Simulation summary

Within r2SCAN, migration of the C interstitial in TiSi (#62) (C surrounded by 2 Ti and 3 Si at the rate-determining saddle point for three-dimensional diffusion) (remark: rough, from a coarse k-mesh) is found to have a V_rel of 9.3 Å3.
electron-impact ion-pair formation from gas-phase CF3CHFCF3 producing CF3CHF⁻ and CF3⁺ (parent molecule: 1,1,1,2,3,3,3-heptafluoropropane) was studied in r2SCAN-D4//ωB97X-D3(BJ) (remark: not checked against measurements), where its thermochemical reaction threshold ΔE(0 K) equals 11.43 eV.
Within CCSD(T)//ωB97X-D3(BJ), the gas-phase ligand exchange RuCl4 + BH3 → RuHCl3 + BH2Cl (remark: not checked against measurements; a ground state's spin is unsure) is found to have a H(products) − H(reactants) at 298 K of -89.6 kJ mol⁻¹.
a bilayer of α-In2Se3 (fourfold side down) on α-In2Se3 (fourfold side up) midway between AcBbA BcCaB and AcBbA CaAbC stacking (compressed along the stacking direction at 2 GPa, stacking written bottom first, anions in caps) was studied in r2SCAN+rVV10 (remark: not checked against measurements; a layer's own planes slip at some shifts, so it may keep its form only by symmetry), where its energy (enthalpy) relative to AcBbA BcCaB stacking equals 42.89 meV per unit cell and its van der Waals gap (distance between facing atomic planes) equals 2.960 Å.
Within B3LYP-D4/C-PCM with no outer waters, [Zn(C8H4O4)(H2O)5] (solvent: water) (octahedral, singlet, ligand bound by 1 carboxyl O; ligand, in any protonation state: phthalate) is found to have a r(O–H) for the most positive H of 0.971 Å, a zero point energy EZP of 603.9 kJ mol⁻¹ and a coordination number of the Zn center of 6.
Within ωB97M-V/SMD//B3LYP-D4 with no outer waters, aqueous [SbCl(OH)5]⁻ (octahedral, singlet) is found to have a partial charge on Sb from IAO population analysis of 2.28 e, an intrinsic atomic orbital (IAO) partial charge of the Cl ligand of -0.56 e, a ⟨q_IAO⟩ of the OH ligands of -0.54 e and a most positive H atomic charge (IAO) of 0.398 e.
[In(C4H5O6)(H2O)5]2+ in water (octahedral, singlet, ligand bound by 1 carboxyl O, protonated at alcohol O ×2 and carboxyl O; ligand, in any protonation state: L-tartrate) was studied in B3LYP-D4/C-PCM with 12 explicit outer waters, where its average In–O(carboxyl) bond length equals 2.178 Å, its mean In–O(water) bond distance equals 2.200 Å, its number of hydrogen bonds accepted from the solute by outer-shell water molecules equals 9 and its no. of H-bonds accepted from outer H₂O equals 5.
the gas-phase dissociative ionization e⁻ + GaClI2 → GaClI + I⁺ + 2 e⁻ was studied in PBE0-D3(BJ)//ωB97X-D3(BJ) (remark: not checked against measurements), where its thermochemical reaction threshold ΔE(0 K) equals 13.18 eV.
perovskite BaTiO3:Ca (4 Ca_Ba per 8 f.u.) (single SQS, fully relaxed, space group Pmm2, pseudocubic a ≤ b ≤ c) was studied in LDA (remark: not checked against measurements), where its unit cell parameter a equals 3.834 Å, its length of lattice vector b equals 3.847 Å, its lattice parameter c equals 3.967 Å and its volume per f.u. equals 58.52 Å3.
[Hf(HO2)(OH)(H2O)5]2+ in water (distorted dodecahedral, singlet, ligand bound by 1 O and 1 OH, protonated at coordinated O; ligand, in any protonation state: peroxide) was studied in ωB97M-V/SMD//B3LYP-D4 with no outer waters, where its Wiberg bond order of the Hf–O bond to the ligand equals 0.60, its Wiberg bond order from Hf to the ligand's OH equals 0.28, its Wiberg bond index (WBI) between Hf and the hydroxo ligand equals 0.90, its lowest Hf–O(H2O) WBI equals 0.35 and its max. WBI(Hf–OH2) equals 0.39.
a free-standing (101) slab of nonpolar orthorhombic (Pbcn) HfO2 with 8 cation layers (Miller indices referred to a 4.9 × 5.7 × 5.2 Å cell, clean surface) was studied in PBEsol on r2SCAN+rVV10 geometries (remark: not checked against measurements), where its specific surface energy (mean of both faces) equals 1.57 J m⁻², its energy measured from that of the bulk P21/c monoclinic structure equals 632.7 meV per cation, its total energy of the corresponding bulk phase relative to the bulk m-phase (P21/c) equals 133.1 meV per cation and its magnitude of the vacuum-level step across the film equals 0.00 eV.
Vacancy-mediated vanadium diffusion on the Al sublattice in Al (path: the lowest for long-range travel) was studied in r2SCAN (remark: the same calculation in PBEsol missed its lab check), where its minimum eigenvalue of ΔPij = Pij(saddle) − ⟨Pij(ground state)⟩, averaged over orientations, P being the elastic dipole tensor (positive for expansion) equals -1.3 eV, its intermediate principal value of the saddle-point elastic dipole tensor relative to the orientation-averaged ground state (positive = expansive) equals 1.5 eV and its highest principal value of the activation elastic dipole tensor (saddle point minus orientation-averaged ground state, positive for expansion) equals 7.9 eV.
Within r2SCAN ΔSCF on r2SCAN+rVV10 geometries, a C atom (in CH3Zn; bonded to 3 H and Zn) of reacted ZnMe2 (split into CH3Zn (on Co) and CH3 (on Si)) on clean CoSi2(111) surface with Si–Co–Si trilayer termination (surface coverage 0.91 nm⁻²) (remark: not checked against measurements; other products may be lower) is found to have a core-level C 1s binding-energy shift (relative to C bonded to 3 H and Zn in gaseous ZnMe2, after adding the adsorbate-free surface's work function) of -1.39 eV, an initial-state part of the C 1s shift (relative to C bonded to 3 H and Zn in gaseous ZnMe2, after adding the adsorbate-free surface's work function) of 0.51 eV and a final-state (screening) part of the C 1s shift (relative to C bonded to 3 H and Zn in gaseous ZnMe2, after adding the adsorbate-free surface's work function) of -1.90 eV.
The reaction O-H* + TiCl4 → O-TiCl3* + HCl at a full inhibitor layer of butanethiol (bound by BuSH + OH* → C4H9S* + H2O; 2.7 per nm²), less one molecule per cell, on amorphous TiO2 with 4.1 OH per 100 Å² of surface (surface cell area 1.46 nm²) was studied in r2SCAN+rVV10 (remark: an unconfirmed saddle; one patch of a glass that a learned potential made), where its q_Bader of the reacting H atom at the transition state equals 0.45 e, its q_Bader of the reacting Ti atom at the transition state equals 2.08 e and its q_Bader of the reacting Cl atom at the transition state equals -0.49 e.
Within r2SCAN ΔSCF, the W interstitial (W_i) in GaAs (charge 0, atom: As with 4 Ga at 2.44 to 2.50 Å and 1 W at 2.85 Å, 2.9 Å from the defect) (remark: such values missed their lab check; one k-point can split like atoms by about 0.3 eV) is found to have a binding-energy shift of the As 3d photoemission peak from its position in the defect-free material of -0.08 eV, an initial-state As 3d binding-energy shift with respect to the pristine crystal of 0.00 eV and a final-state contribution to the As 3d core-level shift relative to the perfect crystal of -0.08 eV.
A Zn atom (neighbours O at 1.92, 1.96 and 1.96 Å; nearest metal Zn at 3.02 Å; 1.78 Å from the defect) at an O vacancy (charge +1; the missing O was bonded to 1 Ga and 3 Zn; nearest metals Zn at 1.8 Å, Ga at 1.8 Å, Zn at 2.4 Å, Zn at 2.7 Å and Zn at 3.3 Å) in amorphous multicomponent oxide with In, Ga and Zn cations in a mole ratio of 1:3:6 was studied in LAK on r2SCAN geometries (remark: not checked against measurements; a learned potential made the glass; the isotropic part lacks core polarization; this form is never the stable one in HSE06), where its ⁶⁷Zn isotropic hyperfine parameter A_iso equals 73.7 MHz, its principal ⁶⁷Zn HFCC (smallest in magnitude) equals 65.0 MHz, its zinc-67 principal hyperfine parameter A of intermediate magnitude equals 68.7 MHz and its largest-magnitude ⁶⁷Zn A-tensor principal component equals 87.4 MHz.